Calculated properties

Q: What does MS-PBEl give for Zr3C2N (space group I4/mmm)?
A: The formation energy per atom is -1.23 eV atom⁻¹.

Q: What does r²SCAN+SOC give for ZnSc₂Zr₃ (space group #123)?
A: The formation energy per atom is -0.07 eV atom⁻¹.

Task: estimate the PET-OMAD-S+D3(BJ) (machine-learned potential) result for LaH₂I (space group #166).
Answer: formation energy per atom -0.98 eV atom⁻¹

Task: estimate the PBEsol+SOC result for barium thioaluminate (space group #97).
Answer: formation energy per atom -1.51 eV atom⁻¹

Task: estimate the hybrid DFT (HSE06) result for SnNi₂Sb (space group #187) (remark: doubtful: it includes the strain energy of another functional's geometry).
Answer: formation energy per atom -0.33 eV atom⁻¹

Q: What does optB88-vdW give for ordered Hf₀.₅Ti₁.₅Ge (space group #107)?
A: The formation energy per atom is -0.58 eV atom⁻¹.

Task: estimate the DFT (PBEsol) result for Pb₄Sr₂Sb₃As (space group #8).
Answer: formation energy per atom -0.44 eV atom⁻¹

Q: What does SevenNet-l3i5 (machine-learned potential) give for LaMg₂As₂ (space group #164)?
A: The formation energy per atom is -0.98 eV atom⁻¹.

Task: estimate the MS-PBEl result for NbTaHfC₃ (space group #107).
Answer: formation energy per atom -0.72 eV atom⁻¹

Task: estimate the OFR2 result for C₃Ge₂Si (space group #156) (remark: doubtful: it includes the strain energy of another functional's geometry).
Answer: formation energy per atom 0.12 eV atom⁻¹

Task: estimate the vdW-DF2 result for AgLaSi (space group #119).
Answer: formation energy per atom -0.44 eV atom⁻¹

Q: What does PET-OMat-S (machine-learned potential) give for IrLa₂Ca (space group #160)?
A: The formation energy per atom is -0.44 eV atom⁻¹.